We ran optB88-vdW on the V(O) (q = 0) defect in Ba2OS [#166] (simulation box of 28 atoms) (remark: doubtful: a missing or small moment may come from starting with too little spin, or none) and found that its total magnetic moment per cell is 0.000 μB and its largest local spin magnetic moment μ_spin is 0.000 μB.

We ran RPBE on the In(Sn) defect (site 2 of 3) in SnSiC2 [#156] (1 in every 9 substituted) (remark: doubtful) and found that its total magnetic moment per cell is 0.250 μB and its largest local spin magnetic moment μ_spin is 0.040 μB.

When a neutral As interstitial in Ga2AlAs3 [P3m1] (24-atom cell) is calculated with PBEsol (remark: doubtful: the moment doesn't fit the electron count, so bands are partly filled on this k-mesh), the total magnetic moment per cell is 0.667 μB and the largest local spin magnetic moment μ_spin is 0.182 μB.

When the V(Mo) (q = 0) defect in MoSSe [#186] (simulation box of 24 atoms) is calculated with PBE+D3(BJ) (remark: doubtful: the moment doesn't fit the electron count, so bands are partly filled on this k-mesh), the total magnetic moment per cell is 1.494 μB and the largest local spin magnetic moment μ_spin is 0.203 μB.

When the V(Cl) (q = 0) defect (6-fold site) in MgAg6Cl8 [#225] (simulation box of 30 atoms) is calculated with LDA (remark: doubtful), the total magnetic moment per cell is 0.204 μB and the largest local spin magnetic moment μ_spin is 0.032 μB.

We ran r²SCAN on a neutral N interstitial in Sc3In2N5 [C2/m] (30-atom cell) and found that its total magnetic moment per cell is 1 μB and its largest local spin magnetic moment μ_spin is 0.269 μB.

When the Cu(Mg) defect (site 2 of 2) in Mg3Zn2O5 [#166] (1 in every 12 substituted) is calculated with PBE, the total magnetic moment per cell is 1 μB and the largest local spin magnetic moment μ_spin is 0.599 μB.

We ran PBE on the P(O) defect (next to 2 Zr) in Pb2ZrTiO6 [#25] (doped with 8.33% phosphorus) (remark: doubtful) and found that its total magnetic moment per cell is 0.957 μB.